When the reaction O-H* + InMe2(dmp) → O-InMe(dmp)* + CH4 (first ligand exchange; dmp = 3-dimethylaminopropyl) on SiO2(101) (α-cristobalite, 4.9 single silanols/nm²) (1.63 nm² supercell) is calculated with transition-state theory on r²SCAN+rVV10 (remark: this method missed its lab check on barriers), the log10 of the rate constant of crossing the barrier in s⁻¹ (from the adsorbed state, 100 °C) is 5.8, the log10 of the rate constant of crossing the barrier in s⁻¹ (from the adsorbed state, 200 °C) is 7.4, the log10 of the rate constant of crossing the barrier in s⁻¹ (from the adsorbed state, 300 °C) is 8.4 and the log10 of the rate constant of crossing the barrier in s⁻¹ (from the adsorbed state, 400 °C) is 9.2.